{"compound": "BaSr4", "space_group": "R-3m", "method": "PET-OMAD-S (machine-learned potential)", "volume [Å³ per atom]": 53.2}
{"compound": "ScTaO₄", "space_group": "P2₁/c", "method": "DFT-HSE06", "calculated smallest direct gap [eV]": 5.234}
{"compound": "TaMoSe4", "system": "sheet, +3% uniaxial strain in its plane, at right angles to a shortest lattice vector, other dimensions held", "method": "DFT-PBE", "mean distance to the nearest neighbour [Å]": 2.579, "height between the outermost atoms [Å]": 3.320, "shortest distance from Se to its first shell of neighbours [Å]": 2.566, "longest distance from Se to its first shell of neighbours [Å]": 2.625}
{"compound": "Cs2MoNaF6", "space_group": "Fm-3m", "method": "DFT-PBE", "remark": "doubtful", "hole mass (harmonic mean over directions) [m_e]": 9.180}